compound; case; functional; remark; result
Al(iPr-amd)(C2H5)2 on the Al/Co-terminated CoAl(110) surface; iPr-amd: N,N'-diisopropylacetamidinate; rev-vdW-DF2; "this method missed its lab check; some starts fell apart, so it may be short-lived"; "adsorption energy (negative values indicate binding) -1.41 eV; energy of formation from Al(s), CH4(g), NH3(g) and H2(g) 6.80 eV"
AsH3 adsorbed on bare anatase TiO2(101); coverage 0.86 per nm², intact; ωB97M-V//r2SCAN+rVV10; not checked against measurements; E_ads (negative for stable adsorption) -0.58 eV
Hf(MeCp)2Me(OMe) adsorbed on β-Si3N4(0001) with 6.0 F and 6.0 NH per nm²; adsorbed without dissociation, 0.67/nm²; HSE06-D3//r2SCAN+rVV10; not checked against measurements; E_ads (negative for stable adsorption) -0.82 eV
MeSH adsorbed on TiN(111), with a full layer of O in the places of the next N; adsorbed without dissociation, 1.08/nm²; rev-vdW-DF2; "not checked against measurements; an idealized termination"; E_ads (negative for stable adsorption) -0.36 eV
Mo(NMe2)4 adsorbed on diamond(100)-(2×1), with one H on each dimer atom; adsorbed without dissociation, 0.99/nm²; RPBE-D3//r2SCAN+rVV10; not checked against measurements; E_ads (negative for stable adsorption) -0.61 eV
adsorbed CH4 on CH3-terminated amorphous SiO2, with 4.1 CH3 per nm² bonded to surface Si; adsorbed without dissociation, 0.69/nm²; RPBE-D3//r2SCAN+rVV10; "not checked against measurements; one small patch, and a learned potential made the glass"; E_ads (negative for stable adsorption) -0.24 eV
CH2CHCHCH2_ads on ruthenium (10-15); -; optB88-vdW//rev-vdW-DF2; the same calculation in rev-vdW-DF2 missed its lab check; "adsorption energy (negative values indicate binding) -3.05 eV; ΔE_form (ref. CH4(g) and H2(g)) 1.65 eV"
Si2H6 adsorbed on Si-terminated CoSi2(111) precovered with 1.8 PF3 per nm²; 1.12 nm² cell; RPBE//rev-vdW-DF2; the same calculation in rev-vdW-DF2 missed its lab check on clean surfaces; "adsorption energy (negative values indicate binding) 0.19 eV; shift in adsorption energy vs. the clean surface (positive if weaker) 0.00 eV"
N2 adsorbed on HfN(100) exposing both Hf and N atoms; -; r2SCAN+rVV10//rev-vdW-DF2; "the same calculation in rev-vdW-DF2 missed its lab check; the program warned about an electronic state"; "adsorption energy (negative values indicate binding) -0.78 eV; ΔE_form (ref. NH3(g) and H2(g)) 1.21 eV"
CoCp(CO)2 adsorbed on bare monoclinic ZrO2(-111); adsorbed without dissociation, 0.75/nm²; HSE06-D3//r2SCAN+rVV10; not checked against measurements; E_ads (negative for stable adsorption) -1.54 eV
surface-bound Ta(CH3)3Cl2 on aluminum-terminated Al3Ta(110); -; rev-vdW-DF2; "this method missed its lab check; an adsorbed state has a lower form, perhaps behind a barrier"; "adsorption energy (negative values indicate binding) -0.57 eV; energy of formation from Ta(s), CH4(g), HCl(g) and H2(g) 0.31 eV"
MoOBr adsorbed on Si-terminated tetragonal MoSi2(112); -; r2SCAN+rVV10//rev-vdW-DF2; the same calculation in rev-vdW-DF2 missed its lab check; "adsorption energy (negative values indicate binding) -5.83 eV; energy of formation from Mo(s), HBr(g), H2O(g) and H2(g) -2.64 eV"
clean alpha-phase Al2O3(0001) substrate after Br2 adsorption; adsorbed without dissociation, 0.73/nm²; ωB97M-V//r2SCAN+rVV10; not checked against measurements; E_ads (negative for stable adsorption) -0.48 eV
Ta(NtBu)(NEt2)3 adsorbed on 4H-SiC(0001), with one OH on each top Si atom; adsorbed without dissociation, 0.56/nm²; rev-vdW-DF2//r2SCAN+rVV10; "not checked against measurements; an idealized termination"; E_ads (negative for stable adsorption) -0.82 eV
CoCp(CO)2 adsorbed on hydroxylated rutile SnO2(110), with 4.7 terminal OH and 4.7 bridging OH per nm²; adsorbed without dissociation, 0.78/nm²; r2SCAN+rVV10; "not checked against measurements; the gap nearly closes, so it's sensitive to the cell and method; depends on the slab's thickness"; E_ads (negative for stable adsorption) -0.64 eV
InEt3 adsorbed on hydroxylated wurtzite ZnO(0001), with 5.6 bridging OH per nm²; coverage 0.92 per nm², intact; rev-vdW-DF2//r2SCAN+rVV10; "not checked against measurements; the slab has an unscreened polarization field; at best metastable, as a reacted form is lower in r2SCAN+rVV10; a bond of the surface opens"; E_ads (negative for stable adsorption) -1.38 eV
IrF6* on NH-precovered Ir(111), 5.8 NH nm⁻²; 1.03 nm² surface supercell; optB88-vdW//rev-vdW-DF2; "the same calculation in rev-vdW-DF2 missed its lab check on clean surfaces; the layer rearranges into a higher form than its reference, and a lower one may exist"; "adsorption energy (negative values indicate binding) -3.53 eV; shift in adsorption energy vs. the clean surface (positive if weaker) -1.00 eV"
atomic H adsorbed on W(110), with half a layer of O in threefold hollows (2×1); coverage of 0.88 nm⁻²; rev-vdW-DF2; not checked against measurements; "E_ads (negative for stable adsorption) -2.88 eV; energy of adsorption from half an isolated H2 molecule -0.45 eV"
AlF_ads on molybdenum (111); -; r2SCAN+rVV10//rev-vdW-DF2; the same calculation in rev-vdW-DF2 missed its lab check; "adsorption energy (negative values indicate binding) -3.73 eV; energy of formation from Al(s), HF(g) and H2(g) -3.28 eV"
SiF4 on the Si-terminated PtSi(011) surface (axes b < a < c); -; optB88-vdW//rev-vdW-DF2; the same calculation in rev-vdW-DF2 missed its lab check; "adsorption energy (negative values indicate binding) -0.30 eV; E_form (ref. HF(g), SiH4(g), H2(g)) -5.66 eV"
SiCl4 adsorbed on Si-terminated C54 TiSi2(111) with 8.8 × 10¹⁴ atoms/cm² of predeposited Si; 1.36 nm² surface supercell; r2SCAN+rVV10//rev-vdW-DF2; the same calculation in rev-vdW-DF2 missed its lab check on clean surfaces; "adsorption energy (negative values indicate binding) -0.38 eV; shift in adsorption energy vs. the clean surface (positive if weaker) 0.00 eV"
SiCl2(CH3)2 adsorbed on Ni(111); -; r2SCAN+rVV10//rev-vdW-DF2; the same calculation in rev-vdW-DF2 missed its lab check; "adsorption energy (negative values indicate binding) -0.66 eV; energy of formation from CH4(g), SiH4(g), HCl(g) and H2(g) -2.15 eV"
MeSH adsorbed on bare Co(0001); coverage 1.19 per nm², intact; rev-vdW-DF2; "the same calculation in r2SCAN+rVV10 missed its lab check; at best metastable, as a reacted form is lower in r2SCAN+rVV10"; E_ads (negative for stable adsorption) -1.18 eV
Hf(NEtMe)4 adsorbed on Si(100)-(2×1), with one Cl on each dimer atom; coverage 0.42 per nm², intact; rev-vdW-DF2//r2SCAN+rVV10; "not checked against measurements; the gap nearly closes, so it's sensitive to the cell and method"; E_ads (negative for stable adsorption) -0.61 eV